DFT results

A Si atom (bonded to 3 O at 1.63 to 1.65 Å and 1 Si at 2.39 Å; 1.8 Å from the defect's centre; 0.1 Å into the amorphous SiO2 from the interface) at a Si vacancy (charge 0; 0.6 Å into the Si from the interface) in a stack of SiO2 on Si(001) (model 3) was studied in r²SCAN ΔSCF on HSE06 geometries (remark: atoms' shifts narrowly missed their lab check; one small model of the interface; includes a wider rearrangement of the stack; atoms move off their sites; the frozen core made Si's shifts 12% too large in test molecules), where its core-level Si 2p binding-energy shift (relative to the same atom without the defect) equals 3.18 eV.